LAK on r²SCAN geometries run on InGaZnO4 (amorphous, low density, 4.75 g/cm³), In atom (bonded to 6 O at 2.08 to 2.54 Å), defect-free, melt-quenched sample 4 (remark: such values missed their lab check, which had only other elements; a learned potential made the glass) finished: ¹¹⁵In quadrupole coupling C_Q (eQV_zz/h) = -155 MHz